Relaxed structures from a DFT study of CCHCH2CHCCHCHC adsorbed on Pt(111)

They can include metastable forms and reference structures, such as a clean host or a free molecule. Learned potentials proposed many of the starting structures, and made any amorphous part.

A slab (C8H6Pt76), relaxed in rev-vdW-DF2 with the first 38 atoms held:
90
Lattice="12.1874 0 0 -6.0937 10.5546 0 0 0 25" pbc="T T F"
Pt 0 0 6
Pt 4.811 0.555 6
Pt 9.622 1.111 6
Pt 2.245 1.667 6
Pt 7.056 2.222 6
Pt -0.321 2.777 6
Pt 4.49 3.333 6
Pt 9.301 3.889 6
Pt 1.924 4.444 6
Pt 6.735 5 6
Pt -0.641 5.555 6
Pt 4.169 6.111 6
Pt -3.207 6.666 6
Pt 1.604 7.222 6
Pt 6.414 7.777 6
Pt -0.962 8.333 6
Pt 3.849 8.888 6
Pt -3.528 9.444 6
Pt 1.283 9.999 6
Pt 3.207 0.37 8.283
Pt 8.018 0.926 8.283
Pt 0.641 1.481 8.283
Pt 5.452 2.037 8.283
Pt 10.263 2.592 8.283
Pt 2.886 3.148 8.283
Pt 7.697 3.703 8.283
Pt 0.321 4.259 8.283
Pt 5.132 4.814 8.283
Pt -2.245 5.37 8.283
Pt 2.566 5.925 8.283
Pt 7.377 6.481 8.283
Pt 0 7.036 8.283
Pt 4.811 7.592 8.283
Pt -2.566 8.147 8.283
Pt 2.245 8.703 8.283
Pt -5.132 9.258 8.283
Pt -0.321 9.814 8.283
Pt 4.49 10.369 8.283
Pt 3.834 1.848 10.522
Pt 1.282 2.969 10.528
Pt 6.097 3.512 10.514
Pt -1.268 4.07 10.531
Pt 3.537 4.646 10.528
Pt 8.348 5.177 10.526
Pt 5.785 6.315 10.545
Pt -1.591 6.851 10.521
Pt -4.164 7.973 10.549
Pt 1.557 0.165 10.602
Pt 6.414 0.707 10.572
Pt 11.23 1.266 10.589
Pt 8.68 2.376 10.555
Pt 0.992 5.779 10.566
Pt 3.226 7.445 10.62
Pt 0.658 8.514 10.562
Pt 5.436 9.067 10.61
Pt -1.959 9.631 10.564
Pt 2.894 10.171 10.588
Pt 4.75 0.615 12.845
Pt 2.241 1.703 12.818
Pt 7.025 2.29 12.826
Pt -0.312 2.811 12.82
Pt 4.49 3.339 12.824
Pt 9.311 3.899 12.834
Pt 1.933 4.438 12.827
Pt 6.761 4.969 12.828
Pt -0.626 5.548 12.832
Pt 4.212 6.051 12.838
Pt -3.138 6.607 12.818
Pt -0.967 8.315 12.806
Pt 9.552 1.195 12.918
Pt 6.494 7.643 12.873
Pt 1.146 10.14 12.891
Pt -0.018 0.056 13.04
Pt 1.586 7.142 12.975
Pt -3.408 9.443 12.983
Pt 3.959 8.858 13.066
C 2.212 8.694 14.009
C -5.028 9.177 14.037
C 4.772 10.113 14.616
C 9.847 0.593 14.902
C 1.672 9.604 14.947
H 10.282 1.463 15.423
C 6.724 8.918 15.381
H 0.77 9.295 15.489
C 8.589 0.12 15.633
C 5.475 9.403 15.666
H 7.94 0.989 15.825
H 7.337 8.34 16.075
H 5.002 9.269 16.644
H 2.795 10.288 16.632

A slab (C8H6Pt76), relaxed in rev-vdW-DF2 with the first 38 atoms held:
90
Lattice="12.1874 0 0 -6.0937 10.5546 0 0 0 25" pbc="T T F"
Pt 0 0 6
Pt 4.811 0.555 6
Pt 9.622 1.111 6
Pt 2.245 1.667 6
Pt 7.056 2.222 6
Pt -0.321 2.777 6
Pt 4.49 3.333 6
Pt 9.301 3.889 6
Pt 1.924 4.444 6
Pt 6.735 5 6
Pt -0.641 5.555 6
Pt 4.169 6.111 6
Pt -3.207 6.666 6
Pt 1.604 7.222 6
Pt 6.414 7.777 6
Pt -0.962 8.333 6
Pt 3.849 8.888 6
Pt -3.528 9.444 6
Pt 1.283 9.999 6
Pt 3.207 0.37 8.283
Pt 8.018 0.926 8.283
Pt 0.641 1.481 8.283
Pt 5.452 2.037 8.283
Pt 10.263 2.592 8.283
Pt 2.886 3.148 8.283
Pt 7.697 3.703 8.283
Pt 0.321 4.259 8.283
Pt 5.132 4.814 8.283
Pt -2.245 5.37 8.283
Pt 2.566 5.925 8.283
Pt 7.377 6.481 8.283
Pt 0 7.036 8.283
Pt 4.811 7.592 8.283
Pt -2.566 8.147 8.283
Pt 2.245 8.703 8.283
Pt -5.132 9.258 8.283
Pt -0.321 9.814 8.283
Pt 4.49 10.369 8.283
Pt 6.415 0.741 10.516
Pt 3.856 1.847 10.526
Pt 1.276 2.933 10.524
Pt -1.284 4.046 10.527
Pt 3.536 4.621 10.516
Pt 0.959 5.723 10.515
Pt 0.641 8.507 10.518
Pt 1.588 0.151 10.581
Pt 11.242 1.238 10.609
Pt 8.684 2.371 10.558
Pt 6.117 3.543 10.556
Pt 8.326 5.175 10.564
Pt 5.795 6.314 10.633
Pt -1.636 6.833 10.575
Pt 3.219 7.408 10.557
Pt -4.197 7.946 10.607
Pt 5.467 9.051 10.612
Pt -1.949 9.613 10.551
Pt 2.908 10.178 10.553
Pt 4.84 0.549 12.832
Pt 2.308 1.673 12.807
Pt 7.019 2.196 12.832
Pt -0.301 2.801 12.827
Pt 4.494 3.299 12.831
Pt 9.319 3.876 12.812
Pt 1.924 4.382 12.821
Pt -0.586 5.496 12.838
Pt 4.08 5.988 12.837
Pt 1.553 7.137 12.831
Pt -0.874 8.322 12.832
Pt 1.249 9.993 12.8
Pt -3.011 6.651 12.896
Pt 3.706 8.719 12.855
Pt -3.379 9.428 12.898
Pt 0.094 0.081 13.004
Pt 9.507 1.204 12.967
Pt 6.707 4.864 12.994
Pt 6.295 7.747 13.073
C 4.406 10.403 13.926
C 7.425 6.383 14.004
C 6.747 9.363 14.51
C -4.027 9.259 14.886
C 4.329 9.319 14.862
C -3.76 6.668 14.961
C 5.629 8.703 15.107
H -3.665 10.174 15.381
H -3.347 5.816 15.514
C -3.572 8.012 15.642
H 3.505 9.193 15.569
H 5.757 7.993 15.93
H -2.501 8.123 15.876
H -4.094 7.978 16.623

A slab (C8H6Pt76), relaxed in rev-vdW-DF2 with the first 38 atoms held:
90
Lattice="12.1874 0 0 -6.0937 10.5546 0 0 0 25" pbc="T T F"
Pt 0 0 6
Pt 4.811 0.555 6
Pt 9.622 1.111 6
Pt 2.245 1.667 6
Pt 7.056 2.222 6
Pt -0.321 2.777 6
Pt 4.49 3.333 6
Pt 9.301 3.889 6
Pt 1.924 4.444 6
Pt 6.735 5 6
Pt -0.641 5.555 6
Pt 4.169 6.111 6
Pt -3.207 6.666 6
Pt 1.604 7.222 6
Pt 6.414 7.777 6
Pt -0.962 8.333 6
Pt 3.849 8.888 6
Pt -3.528 9.444 6
Pt 1.283 9.999 6
Pt 3.207 0.37 8.283
Pt 8.018 0.926 8.283
Pt 0.641 1.481 8.283
Pt 5.452 2.037 8.283
Pt 10.263 2.592 8.283
Pt 2.886 3.148 8.283
Pt 7.697 3.703 8.283
Pt 0.321 4.259 8.283
Pt 5.132 4.814 8.283
Pt -2.245 5.37 8.283
Pt 2.566 5.925 8.283
Pt 7.377 6.481 8.283
Pt 0 7.036 8.283
Pt 4.811 7.592 8.283
Pt -2.566 8.147 8.283
Pt 2.245 8.703 8.283
Pt -5.132 9.258 8.283
Pt -0.321 9.814 8.283
Pt 4.49 10.369 8.283
Pt 6.425 0.742 10.522
Pt 11.225 1.291 10.517
Pt 8.662 2.402 10.523
Pt -1.286 4.077 10.524
Pt 8.304 5.188 10.55
Pt -1.617 6.859 10.508
Pt 0.647 8.516 10.52
Pt -1.925 9.646 10.519
Pt 1.621 0.218 10.562
Pt 3.861 1.899 10.604
Pt 1.303 2.962 10.557
Pt 6.077 3.527 10.59
Pt 3.545 4.637 10.615
Pt 0.974 5.727 10.556
Pt 5.742 6.297 10.605
Pt 3.228 7.373 10.628
Pt -4.204 7.978 10.574
Pt 5.439 9.066 10.557
Pt 2.903 10.146 10.566
Pt 12.165 0.024 12.804
Pt 4.851 0.525 12.816
Pt 9.629 1.14 12.835
Pt 7.131 2.196 12.817
Pt -0.381 2.779 12.803
Pt 9.319 3.898 12.833
Pt -0.713 5.602 12.825
Pt -3.144 6.678 12.833
Pt 1.488 7.309 12.842
Pt -0.978 8.357 12.831
Pt -3.455 9.464 12.843
Pt 1.269 10.031 12.841
Pt 1.749 4.562 12.853
Pt 6.864 5.039 12.896
Pt 6.592 7.842 12.89
Pt 2.169 1.551 12.964
Pt 4.612 3.264 13.015
Pt 3.78 9.003 12.977
Pt 4.046 6.106 13.076
C 2.821 3.09 13.931
C 4.828 7.699 14.002
C 4.858 4.638 14.515
C 2.491 4.131 14.86
C 6.208 5.069 14.889
C 5.872 7.654 14.956
C 3.616 5.031 15.104
H 6.774 4.265 15.385
H 6.08 8.579 15.507
H 1.662 4.065 15.569
C 6.365 6.391 15.639
H 3.577 5.749 15.929
H 7.433 6.529 15.87
H 5.851 6.307 16.621

A slab (C8H6Pt76), relaxed in rev-vdW-DF2 with the first 38 atoms held:
90
Lattice="12.1874 0 0 -6.0937 10.5546 0 0 0 25" pbc="T T F"
Pt 0 0 6
Pt 4.811 0.555 6
Pt 9.622 1.111 6
Pt 2.245 1.667 6
Pt 7.056 2.222 6
Pt -0.321 2.777 6
Pt 4.49 3.333 6
Pt 9.301 3.889 6
Pt 1.924 4.444 6
Pt 6.735 5 6
Pt -0.641 5.555 6
Pt 4.169 6.111 6
Pt -3.207 6.666 6
Pt 1.604 7.222 6
Pt 6.414 7.777 6
Pt -0.962 8.333 6
Pt 3.849 8.888 6
Pt -3.528 9.444 6
Pt 1.283 9.999 6
Pt 3.207 0.37 8.283
Pt 8.018 0.926 8.283
Pt 0.641 1.481 8.283
Pt 5.452 2.037 8.283
Pt 10.263 2.592 8.283
Pt 2.886 3.148 8.283
Pt 7.697 3.703 8.283
Pt 0.321 4.259 8.283
Pt 5.132 4.814 8.283
Pt -2.245 5.37 8.283
Pt 2.566 5.925 8.283
Pt 7.377 6.481 8.283
Pt 0 7.036 8.283
Pt 4.811 7.592 8.283
Pt -2.566 8.147 8.283
Pt 2.245 8.703 8.283
Pt -5.132 9.258 8.283
Pt -0.321 9.814 8.283
Pt 4.49 10.369 8.283
Pt 3.837 1.859 10.513
Pt 1.261 2.974 10.531
Pt 6.099 3.522 10.509
Pt -1.296 4.084 10.528
Pt 3.51 4.642 10.521
Pt -1.946 9.638 10.545
Pt 1.578 0.178 10.556
Pt 6.417 0.731 10.556
Pt 11.202 1.28 10.579
Pt 8.687 2.368 10.614
Pt 8.335 5.201 10.568
Pt 0.954 5.782 10.577
Pt 5.751 6.318 10.563
Pt -1.637 6.856 10.557
Pt 3.186 7.432 10.604
Pt -4.181 7.968 10.562
Pt 0.64 8.517 10.556
Pt 5.424 9.066 10.589
Pt 2.891 10.171 10.572
Pt 4.758 0.638 12.838
Pt 2.25 1.721 12.824
Pt 6.992 2.315 12.838
Pt -0.361 2.826 12.824
Pt 4.445 3.348 12.825
Pt 1.874 4.424 12.831
Pt 6.689 4.963 12.831
Pt -0.706 5.537 12.849
Pt 4.099 6.018 12.838
Pt -0.979 8.349 12.793
Pt 0.103 0.103 12.872
Pt 9.259 3.917 12.854
Pt 6.329 7.676 12.875
Pt 3.881 8.799 12.945
Pt -3.485 9.538 12.928
Pt 1.141 10.155 12.854
Pt 9.559 1.141 13.048
Pt -3.209 6.659 13.014
Pt 1.479 7.101 13.025
C -4.168 8.074 14.039
C 2.138 8.678 13.957
C 4.278 10.139 14.429
C 1.902 9.772 14.862
C 5.66 10.385 14.864
C 9.166 0.087 15.033
C 6.931 8.043 14.956
H -0.347 0.788 15.406
H 6.804 7.113 15.521
C 6.405 9.293 15.649
H 1.092 9.777 15.595
H 9.205 0.79 15.872
H -4.915 9.782 16.126
H 5.737 8.967 16.467

A slab (C8H6Pt76), relaxed in rev-vdW-DF2 with the first 38 atoms held:
90
Lattice="12.1874 0 0 -6.0937 10.5546 0 0 0 25" pbc="T T F"
Pt 0 0 6
Pt 4.811 0.555 6
Pt 9.622 1.111 6
Pt 2.245 1.667 6
Pt 7.056 2.222 6
Pt -0.321 2.777 6
Pt 4.49 3.333 6
Pt 9.301 3.889 6
Pt 1.924 4.444 6
Pt 6.735 5 6
Pt -0.641 5.555 6
Pt 4.169 6.111 6
Pt -3.207 6.666 6
Pt 1.604 7.222 6
Pt 6.414 7.777 6
Pt -0.962 8.333 6
Pt 3.849 8.888 6
Pt -3.528 9.444 6
Pt 1.283 9.999 6
Pt 3.207 0.37 8.283
Pt 8.018 0.926 8.283
Pt 0.641 1.481 8.283
Pt 5.452 2.037 8.283
Pt 10.263 2.592 8.283
Pt 2.886 3.148 8.283
Pt 7.697 3.703 8.283
Pt 0.321 4.259 8.283
Pt 5.132 4.814 8.283
Pt -2.245 5.37 8.283
Pt 2.566 5.925 8.283
Pt 7.377 6.481 8.283
Pt 0 7.036 8.283
Pt 4.811 7.592 8.283
Pt -2.566 8.147 8.283
Pt 2.245 8.703 8.283
Pt -5.132 9.258 8.283
Pt -0.321 9.814 8.283
Pt 4.49 10.369 8.283
Pt 6.409 0.726 10.526
Pt 8.652 2.391 10.524
Pt 3.531 4.615 10.549
Pt 8.338 5.159 10.525
Pt -1.599 6.822 10.523
Pt 3.216 7.401 10.54
Pt 0.643 8.499 10.531
Pt -1.934 9.615 10.525
Pt 1.595 0.191 10.636
Pt 11.246 1.285 10.577
Pt 3.833 1.851 10.567
Pt 1.286 2.955 10.592
Pt 6.067 3.503 10.559
Pt -1.262 4.032 10.572
Pt 0.978 5.71 10.554
Pt 5.785 6.303 10.552
Pt -4.18 7.944 10.556
Pt 5.482 9.088 10.592
Pt 2.901 10.163 10.555
Pt 4.832 0.497 12.817
Pt 9.565 1.134 12.815
Pt 7.052 2.194 12.837
Pt 9.302 3.874 12.835
Pt 6.773 4.95 12.838
Pt -0.642 5.561 12.838
Pt 4.192 6.095 12.804
Pt -3.166 6.605 12.833
Pt 1.574 7.229 12.834
Pt -0.949 8.295 12.834
Pt -3.462 9.332 12.836
Pt 1.254 9.998 12.835
Pt 2.215 1.482 12.924
Pt 1.904 4.527 12.916
Pt 3.756 8.848 12.884
Pt -0.346 2.82 12.965
Pt 4.578 3.324 12.953
Pt 6.49 7.663 12.967
Pt 12.145 0.007 13.058
C 2.891 3.184 13.971
C 5.393 8.863 14.062
C -0.432 0.774 14.862
C -0.225 2.222 14.978
C 2.394 2.31 14.965
C 5.075 9.098 15.422
H 3.123 1.709 15.52
H -1.073 2.709 15.492
C 1.087 2.625 15.676
H 1.046 3.714 15.847
C 5.209 10.431 15.828
H 4.736 8.287 16.07
H 1.098 2.135 16.667
H 11.057 0.206 16.842
